Relaxed structures from a DFT study of Ge on La's site in La2O3 (P-3m1)

They can include metastable forms and reference structures, such as a clean host or a free molecule. Learned potentials proposed many of the starting structures, and made any amorphous part.

A periodic cell (GeLa47O72, charge -3), relaxed in HSE06:
120
Lattice="0 13.6321 0 11.8057 -6.816 0 0 -6.816 -12.254" pbc="T T T"
O 9.849 -10.199 -12.204
O 1.975 -3.443 -12.208
O 5.889 -3.388 -12.209
O 0.048 -0.116 -12.232
O 2.008 3.043 -12.226
O 11.609 -13.405 -12.065
O 4.148 -6.607 -12.099
La 1.958 5.729 -10.906
La 5.844 -7.896 -10.771
La 7.884 -4.511 -10.767
La 9.891 -1.073 -10.779
La 0.062 2.25 -10.78
La 3.875 2.264 -10.766
La 7.854 2.293 -10.756
La 11.791 -11.369 -10.69
La 9.86 -7.99 -10.742
La 3.96 -4.546 -10.691
La 1.963 -1.184 -10.679
La 5.879 -1.158 -10.729
O 9.853 -5.692 -10.192
O 7.893 -2.243 -10.151
O 5.88 1.13 -10.161
O 0.05 4.554 -10.185
O 3.874 4.568 -10.165
O 7.84 -9.065 -10.149
O 1.976 -5.701 -10.064
O 11.801 -9.085 -9.996
O 5.954 -5.63 -10.031
O 3.937 -2.264 -10.001
O 1.966 1.049 -10
O 9.79 1.188 -10.026
O 7.904 -4.507 -8.393
O 9.881 -1.119 -8.358
O 0.032 2.3 -8.363
O 7.838 2.299 -8.387
O 9.828 -7.963 -8.34
O 5.852 -7.933 -8.347
O 5.908 -1.151 -8.315
O 3.893 2.312 -8.348
O 1.962 5.67 -8.285
O 0.014 -4.529 -8.204
O 3.933 -4.526 -8.205
O 1.963 -1.184 -8.211
La 9.86 -5.664 -7.701
La 7.899 -2.272 -7.684
La 5.877 1.161 -7.693
La 0.002 4.547 -7.696
La 7.846 4.54 -7.683
La 3.924 4.551 -7.695
La 5.965 -5.642 -7.643
La 1.965 1.1 -7.574
La 9.788 1.178 -7.636
La 1.97 7.912 -7.638
La 11.766 -9.044 -7.544
La 3.955 -2.23 -7.521
O 11.482 -6.618 -6.262
O 4.24 0.219 -6.264
O 9.643 3.371 -6.296
O 7.834 -6.78 -6.186
O 6.103 -3.455 -6.238
O 9.772 -3.346 -6.179
O 7.898 0.024 -6.167
O 5.97 3.468 -6.177
O 11.796 -0.094 -6.104
O 1.956 3.34 -6.129
O 3.942 6.755 -6.093
O 2.001 -3.647 -5.988
La 5.939 -1.052 -4.672
La 9.799 -7.87 -4.634
La 3.894 -4.733 -4.601
La 7.853 -4.499 -4.622
La 9.85 -1.168 -4.626
La 0.025 2.175 -4.587
La 3.911 2.175 -4.594
La 7.904 2.319 -4.615
La 1.959 5.526 -4.615
La 5.892 5.64 -4.629
La 0.061 8.953 -4.555
Ge 2.099 -2.17 -4.534
O 4.075 -2.36 -4.277
O 9.806 1.094 -3.956
O 11.336 4.284 -3.993
O 3.966 4.482 -3.962
O 5.949 7.906 -3.96
O 9.792 -5.628 -3.913
O 11.767 -2.336 -3.949
O 7.854 -2.233 -3.946
O 5.959 1.171 -3.935
O 7.871 4.581 -3.942
O 1.984 7.73 -3.929
O 1.969 1.277 -3.822
O 9.814 -1.157 -2.152
O 5.796 -1.139 -2.233
O 7.89 2.314 -2.153
O 1.969 5.546 -2.173
O 5.915 5.661 -2.158
O 3.982 8.978 -2.21
O 7.838 -4.488 -2.145
O 11.777 -4.549 -2.124
O 11.789 2.109 -2.144
O 3.973 2.263 -2.136
O 9.868 5.741 -2.137
La 3.866 -2.39 -1.68
La 0.014 11.242 -1.714
La 9.821 -5.645 -1.479
La 11.781 -2.29 -1.503
La 7.789 -2.233 -1.528
La 5.909 1.136 -1.498
La 9.796 1.114 -1.512
La 1.968 1.201 -1.507
La 3.96 4.519 -1.508
La 7.928 4.574 -1.517
La 1.988 7.858 -1.516
La 5.94 7.929 -1.51
O 1.959 -1.127 -1.232
O 5.814 -3.38 -0.09
O 7.794 0.003 -0.084
O 9.879 3.411 -0.092
O 3.905 6.735 -0.005
O 7.888 6.859 -0.036

A periodic cell (GeLa47O72, net moment 1 μB), relaxed in HSE06:
120
Lattice="0 13.6321 0 11.8057 -6.816 0 0 -6.816 -12.254" pbc="T T T"
O 9.831 -10.235 -12.252
O 9.846 -3.418 -12.252
O 11.793 -6.807 -12.249
O 3.935 -6.422 -12.204
O 7.883 0.009 -12.249
O 1.627 3.226 -12.192
O 6.244 3.226 -12.191
La 5.898 -7.961 -10.801
La 3.935 -4.53 -10.751
La 1.936 -1.106 -10.752
La 5.935 -1.106 -10.752
La 3.935 2.287 -10.802
La 1.973 5.672 -10.801
La 9.824 -7.97 -10.735
La 0.023 -4.536 -10.741
La 7.848 -4.536 -10.741
La 11.786 -4.545 -10.735
La 9.852 -1.154 -10.735
La 7.891 2.271 -10.735
O 11.797 -9.085 -10.091
O 1.943 -5.699 -10.07
O 5.928 -5.699 -10.07
O 9.77 -5.716 -10.085
O 7.879 -2.269 -10.091
O 3.935 -2.184 -10.139
O 1.988 1.135 -10.067
O 5.883 1.135 -10.067
O 9.907 1.1 -10.085
O 3.935 4.548 -10.15
O 7.868 -9.058 -10.049
O 0.003 4.574 -10.049
O 5.886 -7.965 -8.316
O 9.837 -7.954 -8.276
O 0.009 -4.53 -8.289
O 3.935 -4.523 -8.295
O 7.862 -4.53 -8.289
O 11.782 -4.547 -8.257
O 1.951 -1.129 -8.317
O 5.92 -1.129 -8.317
O 9.84 -1.138 -8.276
O 3.935 2.292 -8.325
O 7.895 2.269 -8.257
O 1.985 5.667 -8.316
La 5.898 -5.697 -7.673
La 3.935 -2.243 -7.703
La 1.976 1.15 -7.67
La 5.895 1.15 -7.67
La 3.935 4.542 -7.669
La 1.972 7.936 -7.673
La 11.803 -9.082 -7.647
La 9.813 -5.685 -7.646
La 7.873 -2.266 -7.647
La 9.864 1.131 -7.646
La 0.017 4.554 -7.644
La 7.854 4.554 -7.645
O 3.935 -0.027 -6.16
O 7.833 -6.801 -6.128
O 2 -3.359 -6.114
O 5.87 -3.359 -6.114
O 9.787 -3.399 -6.08
O 0.033 -0.039 -6.102
O 7.838 -0.039 -6.102
O 1.989 3.394 -6.113
O 5.882 3.394 -6.113
O 9.89 3.417 -6.08
O 0.038 6.831 -6.128
O 3.935 6.857 -6.133
La 3.935 -4.532 -4.701
La 1.956 -1.128 -4.689
La 5.914 -1.128 -4.689
La 9.863 -7.98 -4.591
La 7.88 -4.542 -4.62
La 9.814 -1.164 -4.591
La 0.019 2.262 -4.599
La 3.935 2.302 -4.621
La 7.852 2.262 -4.599
La 11.797 2.274 -4.62
La 1.963 5.713 -4.592
La 5.908 5.712 -4.592
O 9.858 -5.7 -3.974
O 3.935 -2.257 -3.957
O 9.819 1.116 -3.974
O 0.006 4.543 -3.956
O 7.865 4.542 -3.956
O 3.935 4.586 -3.958
O 7.819 -2.253 -3.924
O 1.98 1.097 -3.941
O 5.891 1.097 -3.941
O 2.014 7.992 -3.94
O 5.857 7.992 -3.94
O 0.052 11.379 -3.924
O 7.913 -4.569 -2.233
O 9.816 -1.16 -2.161
O 11.763 2.247 -2.234
O 0.023 2.257 -2.169
O 3.935 2.334 -2.23
O 7.848 2.257 -2.169
O 1.961 5.72 -2.154
O 5.91 5.719 -2.154
O 9.86 5.657 -2.161
O 3.936 9.45 -2.158
Ge 3.935 -2.26 -2.072
O 2.268 -1.301 -2.15
O 5.603 -1.301 -2.15
La 9.857 -5.698 -1.536
La 7.809 -2.316 -1.499
La 2.038 1.112 -1.507
La 5.833 1.112 -1.507
La 9.82 1.118 -1.536
La 0.001 4.539 -1.52
La 7.87 4.539 -1.52
La 3.935 4.582 -1.53
La 1.964 8.04 -1.508
La 5.907 8.04 -1.508
La 0.062 11.316 -1.499
O 0.123 -0.08 -0.075
O 7.748 -0.079 -0.075
O 3.936 6.998 -0.093
O 1.957 3.404 -0.012
O 5.914 3.404 -0.012

A periodic cell (GeLa47O72, charge +1), relaxed in HSE06:
120
Lattice="0 13.6321 0 11.8057 -6.816 0 0 -6.816 -12.254" pbc="T T T"
O 11.773 -6.832 -12.248
O 1.968 -3.427 -12.198
O 3.968 -0.016 -12.248
La 5.89 -7.96 -10.75
La 9.824 -7.939 -10.719
La 0.016 -4.573 -10.702
La 3.919 -4.573 -10.702
La 7.9 -4.537 -10.733
La 11.786 -4.53 -10.698
La 1.968 -1.172 -10.656
La 5.917 -1.123 -10.719
La 9.851 -1.144 -10.75
La 3.955 2.286 -10.698
La 7.841 2.279 -10.733
La 1.968 5.685 -10.716
O 7.867 -9.089 -10.107
O 11.787 -9.091 -10.075
O 5.936 -5.677 -10.136
O 9.828 -5.688 -10.059
O 3.954 -2.275 -10.075
O 7.874 -2.273 -10.107
O 1.968 1.11 -10.114
O 5.913 1.128 -10.059
O 9.805 1.139 -10.136
O 0.017 4.564 -10.083
O 3.918 4.564 -10.083
O 1.968 -5.718 -10.038
O 5.906 -7.984 -8.351
O 9.835 -1.168 -8.351
O 9.828 -7.954 -8.268
O 0.022 -4.538 -8.317
O 3.914 -4.538 -8.317
O 7.94 -4.499 -8.274
O 11.775 -4.527 -8.315
O 5.913 -1.138 -8.268
O 3.966 2.289 -8.315
O 7.801 2.317 -8.274
O 1.968 -1.232 -8.24
O 1.968 5.668 -8.213
La 5.922 -5.682 -7.655
La 9.819 1.134 -7.655
La 11.769 -9.124 -7.632
La 9.86 -5.684 -7.628
La 3.972 -2.308 -7.632
La 11.803 -2.26 -7.595
La 7.891 -2.247 -7.649
La 1.968 1.125 -7.641
La 5.881 1.132 -7.628
La 3.938 4.555 -7.595
La 7.85 4.569 -7.649
La 1.968 7.932 -7.577
O 11.464 0.174 -6.216
O 1.968 3.004 -6.19
O 4.277 6.99 -6.216
O 7.825 -6.82 -6.118
O 5.872 -3.436 -6.111
O 0.003 0.036 -6.1
O 3.932 0.036 -6.1
O 7.916 -0.004 -6.118
O 9.869 3.38 -6.111
O 1.968 -3.623 -6.008
O 9.999 -3.303 -6.03
O 5.742 3.513 -6.03
La 9.891 -1.079 -4.656
La 5.85 5.737 -4.656
La 9.842 -7.951 -4.608
La 3.956 -4.626 -4.646
La 7.884 -4.528 -4.587
La 1.968 -1.167 -4.595
La 5.899 -1.134 -4.608
La 11.785 2.19 -4.646
La 0.08 2.285 -4.646
La 3.855 2.285 -4.646
La 7.857 2.288 -4.587
O 0.459 4.801 -4.08
O 3.476 4.801 -4.08
O 1.968 7.412 -4.094
O 9.861 -5.667 -3.97
O 3.942 -2.309 -3.973
O 7.889 -2.249 -3.975
O 5.88 1.149 -3.97
O 11.799 4.507 -3.973
O 7.852 4.567 -3.975
O 1.968 1.078 -3.893
O 9.799 1.16 -3.897
O 5.942 7.976 -3.897
Ge 1.968 5.673 -3.81
O 7.891 -4.526 -2.157
O 1.968 -1.174 -2.167
O 9.923 -1.182 -2.241
O 5.898 -1.134 -2.171
O 7.85 2.29 -2.157
O 0.006 2.357 -2.217
O 3.929 2.357 -2.217
O 5.818 5.634 -2.241
O 9.843 5.682 -2.171
O 0.088 9.031 -2.22
O 3.848 9.031 -2.219
O 1.968 5.677 -2.005
La 7.903 -2.243 -1.552
La 7.838 4.573 -1.552
La 9.863 -5.666 -1.546
La 3.937 -2.309 -1.549
La 1.968 1.121 -1.51
La 9.841 1.126 -1.512
La 5.878 1.15 -1.546
La 11.804 4.507 -1.549
La 5.9 7.942 -1.512
La 11.751 -2.299 -1.35
La 3.99 4.517 -1.35
La 1.968 7.999 -1.323
O 7.955 -0.02 -0.058
O 7.786 6.796 -0.058
O 9.888 -3.353 -0.047
O 0.028 0.045 -0.028
O 3.907 0.044 -0.028
O 9.889 3.367 -0.006
O 5.853 3.463 -0.046
O 1.968 10.159 -0.024
O 5.852 10.183 -0.005

A periodic cell (GeLa47O72, net moment 1 μB), relaxed in HSE06:
120
Lattice="0 13.6321 0 11.8057 -6.816 0 0 -6.816 -12.254" pbc="T T T"
O 9.877 -3.422 -12.252
O 5.865 3.394 -12.252
O 1.968 -3.38 -12.22
O 1.968 3.368 -12.247
La 5.886 -7.96 -10.736
La 9.836 -7.957 -10.733
La 0.008 -4.557 -10.71
La 3.927 -4.557 -10.71
La 7.896 -4.538 -10.734
La 1.968 -1.164 -10.678
La 5.906 -1.141 -10.733
La 9.855 -1.144 -10.736
La 0.005 2.29 -10.708
La 3.931 2.29 -10.708
La 7.845 2.278 -10.734
La 1.968 5.684 -10.711
O 7.869 -9.084 -10.104
O 11.789 -9.094 -10.063
O 1.968 -5.699 -10.055
O 5.928 -5.675 -10.124
O 9.847 -5.692 -10.091
O 3.952 -2.278 -10.063
O 7.873 -2.268 -10.104
O 1.968 1.116 -10.085
O 5.895 1.124 -10.091
O 9.814 1.141 -10.124
O 0.017 4.558 -10.065
O 3.919 4.558 -10.065
O 5.9 -7.98 -8.332
O 9.83 -7.954 -8.289
O 0.02 -4.541 -8.313
O 3.916 -4.541 -8.313
O 7.939 -4.507 -8.296
O 11.782 -4.523 -8.311
O 9.841 -1.164 -8.332
O 5.912 -1.138 -8.289
O 3.96 2.293 -8.311
O 7.802 2.309 -8.296
O 1.968 -1.223 -8.241
O 1.968 5.677 -8.23
La 11.774 -9.116 -7.628
La 5.923 -5.678 -7.646
La 9.861 -5.687 -7.639
La 3.967 -2.3 -7.628
La 7.885 -2.253 -7.645
La 1.968 1.124 -7.63
La 5.88 1.129 -7.639
La 9.818 1.138 -7.646
La 0.005 4.554 -7.58
La 3.931 4.554 -7.58
La 7.857 4.563 -7.645
La 1.968 7.939 -7.579
O 11.465 0.183 -6.189
O 1.968 3.015 -6.176
O 4.276 6.999 -6.188
O 7.864 -6.804 -6.128
O 11.795 -6.81 -6.114
O 5.916 -3.416 -6.132
O 9.961 -3.327 -6.052
O 3.946 0.006 -6.114
O 7.878 0.012 -6.128
O 9.826 3.4 -6.132
O 5.78 3.489 -6.052
O 1.968 -3.588 -6.033
La 9.839 -7.946 -4.606
La 3.939 -4.631 -4.619
La 7.889 -4.525 -4.59
La 1.968 -1.172 -4.596
La 5.902 -1.13 -4.606
La 9.9 -1.09 -4.627
La 11.802 2.186 -4.619
La 0.071 2.297 -4.619
La 3.865 2.297 -4.619
La 7.852 2.291 -4.59
La 5.841 5.726 -4.627
Ge 1.968 5.669 -4.054
O 9.861 -5.663 -3.957
O 3.942 -2.31 -3.972
O 7.893 -2.247 -3.965
O 5.881 1.153 -3.957
O 11.799 4.506 -3.972
O 7.849 4.569 -3.965
O 0.301 4.71 -3.977
O 3.635 4.71 -3.976
O 1.968 7.591 -3.968
O 1.968 1.075 -3.896
O 9.796 1.162 -3.893
O 5.946 7.978 -3.893
O 7.89 -4.522 -2.152
O 1.968 -1.176 -2.168
O 9.89 -1.153 -2.202
O 5.898 -1.133 -2.171
O 0.013 2.312 -2.185
O 3.923 2.312 -2.185
O 7.851 2.294 -2.152
O 1.968 5.667 -2.169
O 5.851 5.663 -2.202
O 9.844 5.683 -2.171
O 0.046 9.049 -2.186
O 3.89 9.049 -2.186
La 9.857 -5.668 -1.528
La 3.94 -2.303 -1.535
La 7.895 -2.243 -1.535
La 1.968 1.107 -1.505
La 5.884 1.148 -1.528
La 9.829 1.136 -1.506
La 11.801 4.513 -1.535
La 7.846 4.573 -1.535
La 5.912 7.952 -1.506
La 11.795 -2.279 -1.438
La 3.947 4.537 -1.438
La 1.968 7.941 -1.425
O 9.871 -3.368 -0.024
O 0.022 0.015 -0.013
O 3.914 0.015 -0.013
O 7.922 -0.007 -0.047
O 5.87 3.448 -0.024
O 0.033 6.768 -0.012
O 3.903 6.768 -0.012
O 7.819 6.809 -0.047

A periodic cell (GeLa47O72, net moment 1 μB), relaxed in HSE06:
120
Lattice="0 13.6321 0 11.8057 -6.816 0 0 -6.816 -12.254" pbc="T T T"
O 9.787 -10.241 -12.218
O 5.955 -3.425 -12.218
O 1.968 3.068 -12.208
O 4.217 -6.676 -12.135
O 11.525 0.14 -12.135
La 9.797 -7.963 -10.763
La 5.945 -1.147 -10.763
La 1.968 5.69 -10.828
La 11.779 -11.369 -10.743
La 5.869 -7.895 -10.728
La 3.963 -4.553 -10.743
La 7.857 -4.511 -10.71
La 1.968 -1.17 -10.734
La 9.873 -1.079 -10.729
La 0.044 2.215 -10.719
La 3.893 2.215 -10.719
La 7.885 2.305 -10.71
O 7.824 -9.077 -10.085
O 11.779 -9.068 -10.11
O 1.968 -5.719 -10.119
O 9.813 -5.679 -10.116
O 3.963 -2.252 -10.11
O 7.918 -2.261 -10.085
O 5.929 1.137 -10.116
O 0.043 4.533 -10.146
O 3.894 4.533 -10.145
O 5.931 -5.637 -9.988
O 1.968 1.051 -9.989
O 9.811 1.179 -9.988
O 9.785 -7.97 -8.367
O 5.957 -1.154 -8.367
O 5.848 -7.929 -8.278
O 0.044 -4.521 -8.266
O 3.893 -4.521 -8.265
O 1.968 -1.18 -8.284
O 9.894 -1.113 -8.278
O 0.025 2.266 -8.296
O 3.911 2.265 -8.296
O 1.968 5.669 -8.28
O 7.827 -4.493 -8.237
O 7.915 2.323 -8.237
La 11.748 -9.027 -7.672
La 9.826 -5.688 -7.652
La 3.994 -2.211 -7.672
La 5.916 1.128 -7.652
La 0.02 4.5 -7.656
La 3.916 4.5 -7.656
La 1.968 7.89 -7.689
La 5.878 -5.662 -7.622
La 7.923 -2.228 -7.647
La 1.968 1.068 -7.574
La 9.864 1.154 -7.622
La 7.819 4.588 -7.647
O 11.516 -6.771 -6.269
O 4.226 0.045 -6.269
O 7.9 -6.841 -6.133
O 9.815 -3.361 -6.133
O 7.843 -0.025 -6.133
O 1.968 3.384 -6.133
O 5.928 3.455 -6.133
O 0.025 6.874 -6.087
O 3.912 6.874 -6.086
O 1.968 -3.273 -5.965
O 5.724 -3.334 -6.021
O 10.018 3.482 -6.021
Ge 1.968 -1.842 -4.797
La 9.915 -7.927 -4.646
La 3.963 -4.627 -4.613
La 7.885 -4.542 -4.606
La 9.815 -1.177 -4.609
La 5.827 -1.111 -4.646
La 0.03 2.216 -4.587
La 3.906 2.215 -4.587
La 11.779 2.19 -4.613
La 7.857 2.274 -4.606
La 5.927 5.639 -4.609
La 1.968 5.65 -4.613
O 9.819 -5.679 -3.951
O 7.824 -2.265 -3.977
O 11.797 -2.294 -3.965
O 5.923 1.137 -3.951
O 9.819 1.11 -3.972
O 3.945 4.522 -3.965
O 7.918 4.551 -3.977
O 1.968 7.934 -3.975
O 5.923 7.926 -3.972
O 0.449 -2.184 -3.906
O 3.488 -2.184 -3.906
O 1.968 1.19 -3.881
O 7.849 -4.534 -2.19
O 11.779 -4.541 -2.153
O 5.796 -1.187 -2.249
O 9.814 -1.155 -2.167
O 3.963 2.275 -2.153
O 7.893 2.282 -2.19
O 11.777 2.281 -2.232
O 1.968 5.641 -2.189
O 9.946 5.629 -2.249
O 5.928 5.661 -2.167
O 3.966 9.097 -2.232
La 9.823 -5.698 -1.504
La 7.809 -2.274 -1.541
La 11.796 -2.276 -1.53
La 5.919 1.118 -1.504
La 9.834 1.13 -1.518
La 1.968 1.182 -1.546
La 3.946 4.54 -1.53
La 7.933 4.542 -1.541
La 1.968 7.93 -1.519
La 5.908 7.946 -1.518
La 3.938 -2.325 -1.42
La 11.804 4.491 -1.42
O 1.968 -1.13 -1.185
O 5.866 -3.388 -0.076
O 9.876 3.428 -0.076
O 7.811 -0.014 -0.041
O 1.968 3.388 -0.015
O 0.016 6.835 -0.036
O 3.921 6.835 -0.036
O 7.931 6.802 -0.041

A periodic cell (GeLa47O72, charge -1), relaxed in HSE06:
120
Lattice="0 13.6321 0 11.8057 -6.816 0 0 -6.816 -12.254" pbc="T T T"
O 7.91 -6.793 -12.202
O 11.771 -6.814 -12.233
O 3.911 -6.426 -12.211
O 1.94 -3.399 -12.242
O 9.826 -3.425 -12.246
O 7.906 -0.006 -12.235
O 1.648 3.234 -12.192
O 6.232 3.196 -12.213
La 5.898 -7.941 -10.834
La 3.919 -4.531 -10.756
La 3.938 2.278 -10.805
La 1.967 5.667 -10.809
La 9.818 -7.932 -10.733
La 0.007 -4.536 -10.73
La 7.873 -4.549 -10.736
La 1.943 -1.128 -10.742
La 5.929 -1.12 -10.747
La 9.844 -1.145 -10.727
La 0 2.269 -10.73
La 7.879 2.268 -10.743
O 3.945 4.549 -10.167
O 7.86 -9.06 -10.081
O 11.79 -9.086 -10.069
O 1.935 -5.705 -10.066
O 5.918 -5.681 -10.094
O 7.88 -2.269 -10.067
O 3.938 -2.198 -10.118
O 2 1.122 -10.071
O 5.882 1.133 -10.061
O 9.891 1.109 -10.054
O 0 4.568 -10.055
O 9.805 -5.687 -10.033
O 5.884 -7.939 -8.373
O 9.828 -7.948 -8.267
O 3.918 -4.532 -8.309
O 7.857 -4.533 -8.265
O 1.947 -1.143 -8.317
O 5.924 -1.125 -8.307
O 9.835 -1.142 -8.27
O 0.011 2.262 -8.266
O 3.938 2.29 -8.324
O 7.876 2.274 -8.265
O 1.986 5.664 -8.33
O 0.015 -4.529 -8.245
La 5.88 -5.684 -7.677
La 3.946 -2.248 -7.666
La 1.99 1.126 -7.662
La 5.893 1.143 -7.658
La 3.955 4.55 -7.688
La 7.831 4.563 -7.664
La 1.98 7.919 -7.671
La 11.795 -9.067 -7.643
La 9.834 -5.665 -7.633
La 7.867 -2.262 -7.633
La 9.844 1.131 -7.64
La 0.014 4.541 -7.648
O 3.904 -0.038 -6.17
O 5.88 3.487 -6.173
O 3.94 6.835 -6.162
O 7.807 -6.817 -6.125
O 5.82 -3.373 -6.123
O 9.864 -3.43 -6.134
O 2.057 -3.332 -6.062
O 0.031 -0.035 -6.115
O 7.863 -0.014 -6.12
O 1.988 3.402 -6.105
O 9.841 3.409 -6.087
O 0.024 6.788 -6.129
La 9.846 -7.982 -4.609
La 7.872 -4.574 -4.637
La 3.917 -4.498 -4.646
La 1.968 -1.156 -4.634
La 9.849 -1.165 -4.616
La 5.959 -1.097 -4.589
La 0.02 2.249 -4.612
La 3.907 2.319 -4.632
La 7.873 2.289 -4.624
La 11.786 2.261 -4.627
La 1.959 5.694 -4.606
La 5.899 5.718 -4.61
O 9.857 -5.705 -3.992
O 7.897 -2.32 -4.019
O 1.985 1.091 -3.95
O 9.817 1.111 -3.988
O 5.874 1.202 -4.032
O 0.013 4.522 -3.956
O 3.934 4.591 -3.957
O 7.855 4.557 -3.96
O 1.97 7.964 -3.979
O 5.85 8.001 -3.952
O 0.006 11.347 -3.965
O 3.983 -2.223 -3.804
O 6.119 -1.002 -2.253
O 7.903 -4.587 -2.249
O 2.065 -1.301 -2.167
O 9.841 -1.165 -2.18
O 0.028 2.239 -2.182
O 11.751 2.237 -2.237
O 3.912 2.336 -2.234
O 7.861 2.282 -2.191
O 1.955 5.699 -2.158
O 5.903 5.734 -2.167
O 9.845 5.662 -2.178
O 3.831 9.285 -2.181
Ge 3.794 -2.339 -1.891
La 5.86 1.154 -1.55
La 9.855 -5.698 -1.537
La 7.849 -2.313 -1.545
La 2.028 1.084 -1.518
La 9.802 1.108 -1.535
La 0.005 4.512 -1.515
La 3.942 4.586 -1.529
La 7.854 4.557 -1.519
La 1.933 7.999 -1.516
La 5.875 8.047 -1.522
La 0.009 11.303 -1.509
O 3.938 6.942 -0.066
O 9.889 -3.461 -0.004
O 0.065 -0.055 -0.036
O 5.918 3.479 -0.021

A periodic cell (GeLa47O72, charge -1), relaxed in HSE06:
120
Lattice="0 13.6321 0 11.8057 -6.816 0 0 -6.816 -12.254" pbc="T T T"
O 9.782 -10.235 -12.219
O 5.955 -3.419 -12.219
O 1.966 3.068 -12.206
O 4.202 -6.675 -12.123
O 11.535 0.142 -12.123
La 9.809 -7.967 -10.759
La 5.927 -1.152 -10.759
La 1.966 5.696 -10.836
La 11.776 -11.385 -10.742
La 5.861 -7.907 -10.739
La 3.961 -4.569 -10.742
La 7.856 -4.506 -10.716
La 1.966 -1.186 -10.729
La 9.876 -1.091 -10.74
La 0.045 2.219 -10.721
La 3.887 2.219 -10.721
La 7.881 2.31 -10.716
O 7.83 -9.071 -10.09
O 11.779 -9.083 -10.099
O 1.966 -5.716 -10.119
O 9.812 -5.679 -10.129
O 3.958 -2.267 -10.099
O 7.907 -2.255 -10.09
O 5.925 1.136 -10.129
O 0.043 4.528 -10.147
O 3.888 4.528 -10.146
O 5.942 -5.651 -10.002
O 1.966 1.042 -9.996
O 9.795 1.165 -10.002
O 9.804 -7.974 -8.361
O 5.933 -1.159 -8.36
O 5.847 -7.942 -8.293
O 0.02 -4.528 -8.286
O 3.911 -4.528 -8.286
O 7.821 -4.484 -8.261
O 1.966 -1.192 -8.3
O 9.89 -1.126 -8.293
O 0.033 2.262 -8.303
O 3.898 2.262 -8.302
O 7.916 2.332 -8.261
O 1.966 5.667 -8.294
La 11.755 -9.058 -7.659
La 9.816 -5.68 -7.655
La 3.982 -2.242 -7.659
La 5.921 1.136 -7.655
La 0.027 4.511 -7.661
La 3.904 4.511 -7.661
La 1.966 7.913 -7.663
La 5.886 -5.672 -7.625
La 7.91 -2.226 -7.647
La 1.966 1.06 -7.565
La 9.85 1.144 -7.625
La 7.827 4.589 -7.647
O 7.855 -6.82 -6.171
O 11.442 -6.694 -6.231
O 7.883 -0.003 -6.172
O 4.295 0.121 -6.231
O 9.79 -3.368 -6.133
O 5.742 -3.337 -6.052
O 1.965 3.389 -6.148
O 5.948 3.448 -6.132
O 9.995 3.479 -6.053
O 0.026 6.833 -6.107
O 3.905 6.833 -6.107
O 1.966 -3.567 -5.981
Ge 1.966 -1.802 -4.946
La 9.957 -7.941 -4.637
La 3.907 -4.62 -4.604
La 7.867 -4.54 -4.606
La 9.809 -1.171 -4.614
La 5.78 -1.126 -4.636
La 0.008 2.205 -4.591
La 3.924 2.204 -4.591
La 7.87 2.276 -4.606
La 1.966 5.617 -4.606
La 5.928 5.645 -4.614
La 0.024 9.013 -4.604
O 7.807 -2.255 -3.982
O 11.78 -2.303 -3.963
O 9.821 1.11 -3.97
O 3.957 4.513 -3.963
O 7.93 4.56 -3.981
O 5.917 7.926 -3.97
O 9.792 -5.688 -3.931
O 0.421 -2.265 -3.935
O 3.51 -2.265 -3.935
O 5.945 1.127 -3.931
O 1.966 1.261 -3.865
O 1.966 7.864 -3.917
O 7.839 -4.528 -2.185
O 5.781 -1.188 -2.241
O 9.806 -1.159 -2.172
O 11.789 2.24 -2.2
O 7.898 2.288 -2.185
O 1.966 5.595 -2.17
O 9.956 5.629 -2.241
O 5.931 5.656 -2.172
O 3.948 9.056 -2.201
O 11.759 -4.551 -2.143
O 3.978 2.265 -2.143
La 9.811 -5.703 -1.502
La 3.912 -2.346 -1.472
La 7.799 -2.269 -1.543
La 11.781 -2.291 -1.526
La 5.926 1.112 -1.502
La 9.83 1.123 -1.522
La 1.966 1.192 -1.546
La 3.956 4.525 -1.526
La 7.939 4.547 -1.543
La 1.966 7.887 -1.499
La 5.907 7.938 -1.522
La 0.019 11.286 -1.473
O 1.966 -1.126 -1.203
O 5.867 -3.388 -0.074
O 7.809 -0.022 -0.061
O 9.87 3.428 -0.075
O 7.927 6.794 -0.061
O 1.966 3.365 -0.01
O 0.009 6.796 -0.024
O 3.923 6.796 -0.024
